Simulation summary

GAM predicts that Ru6CoCu (Pm-3) (at the lattice parameters of Ru6CoAg) has a calculated band gap of 0.00 eV.
DFT-r2SCAN gives Mg8SSe7 (P3m1) (under biaxial strain of -3% in the (0001) plane) an electron effective mass of 0.23 electron masses.
MACE-MPA-0 (machine-learned potential) gives Cu2Se3 (Immm) (remark: without LO-TO splitting) a highest zone-center phonon of 206 cm⁻¹.
rev-vdW-DF2 gives Al6TeSe2S3 (P3m1) an electron effective mass of 0.51 electron masses.